barium lanthanum antimonide BaLa5Sb6 (C2/m, #12), (1 3 1) surface
functional: r²SCAN
work function: 4.25 eV

lanthanum chromium boride LaCrB4 (Pbam, #55), (1 1 0) surface
functional: r²SCAN
work function: 2.59 eV

HfNi7 intermetallic (Fm-3m, #225), (1 1 0) surface
functional: r²SCAN
work function: 4.15 eV

ZrTaN2 (P63/mmc), (10-10) surface
functional: r²SCAN
work function: 3.36 eV

Pd2CuGa (I4/mmm), (112) surface
functional: r²SCAN
work function: 4.78 eV

scandium tantalum sulfide Sc2TaS6 (P-31m, #162), (0001) surface
functional: r2SCAN+D4
work function: 6.85 eV

Ba6RuSn2 intermetallic (Fm-3m, #225), (3 3 1) surface
functional: r2SCAN+rVV10
work function: 2.33 eV

holmium nickel boride HoNi2B2 (C2/c, #15), (1 1 -1) surface, NM calculation
functional: r²SCAN
work function: 2.81 eV

Hg (R-3m, #166), (0001) surface
functional: r²SCAN
work function: 4.35 eV
experimental value: Hg (solid, R-3m): work function = 4.49 eV (83 to 234 K, photoelectric threshold)

Ti5C4O2 (P-3m1, #164), (0001) surface
functional: r²SCAN
work function: 5.97 eV

potassium manganese zinc arsenide KMnZnAs2 (I-4m2, #119), (0 0 1) surface
functional: r²SCAN
work function: 2.05 eV

Pd5Cu2Ga (Pbam), (041) surface
functional: r²SCAN
work function: 4.91 eV

MnFe6Si (Pm-3), (210) surface
functional: r²SCAN
work function: 4.51 eV

Fe3Al4 (C2/m), (11-2) surface
functional: r²SCAN
work function: 4.20 eV

CeIr2 intermetallic (Fd-3m, #227), (1 0 0) surface
functional: r²SCAN
work function: 3.50 eV

NiRhBi4 intermetallic (P2/m, #10), (1 0 1) surface, NM calculation
functional: r²SCAN
work function: 4.17 eV

strontium ruthenium oxide SrRu2O4 (P21/m, #11), (0 0 1) surface
functional: r²SCAN
work function: 4.73 eV

TiNbRh2 intermetallic (I4/mmm, #139), (1 0 2) surface
functional: r²SCAN
work function: 3.73 eV

Y4C4Te (P-1, #2), (1 1 -1) surface
functional: r2SCAN+rVV10
work function: 2.73 eV

SrMoN2 (P63/mmc), (11-22) surface
functional: r²SCAN
work function: 1.89 eV

Ta3Ni4Be2Si2 (Immm), (110) surface, no spin
functional: r²SCAN
work function: 4.71 eV

scandium zirconium arsenide ScZrAs2 (R-3m, #166), (10-14) surface
functional: r²SCAN
work function: 3.73 eV

Mg2PtGa intermetallic (P63/mmc, #194), (10-11) surface
functional: r²SCAN
work function: 3.40 eV

tantalum molybdenum telluride TaMo2Te4 (P-1, #2), (0 1 0) surface
functional: r²SCAN
work function: 4.92 eV